crystal  space group  functional  Im ε_inter at ħω = 3 eV  Im ε_inter at ħω = 5 eV
Mn2Fe2Co2GaAl  P-4m2, tetragonal  r2SCAN  19  8.1